Calculations on the phosphorus-nitrogen pair (PC–NC) in 4H-carborundum (4H polytype, charge 0, on the C site with 4 Si at 1.89 Å and the C site with 4 Si at 1.88 to 1.90 Å) with DFT-r2SCAN (remark: such values missed their lab check) yield an initial-state C 1s binding-energy shift from the perfect crystal (mean over 2 atoms 2.7 Å from the defect's centre) of 0.18 eV, an initial-state C 1s binding-energy shift from the perfect crystal (one atom 2.8 Å from the defect's centre) of -0.15 eV, an initial-state C 1s binding-energy shift from the perfect crystal (mean over 2 atoms 4.0 Å from the defect's centre) of 0.03 eV, an initial-state C 1s binding-energy shift from the perfect crystal (mean over 2 atoms 4.1 Å from the defect's centre) of -0.21 eV, an initial-state C 1s binding-energy shift from the perfect crystal (one atom 4.2 Å from the defect's centre) of 0.21 eV and an initial-state C 1s binding-energy shift from the perfect crystal (one atom 4.5 Å from the defect's centre) of -0.10 eV.